First-principles data

PBE run on PtNi, (110)-oriented slab, approximately 8 Å thick, {100} in cubic notation, with gold replacing the outermost platinum finished: mean density of states in a window of roughly ±0.2 eV centred on EF = 1.439 states/eV per atom, DOS spin polarization near EF = -67.82 %, largest atomic spin magnetic moment = 0.688 Bohr magnetons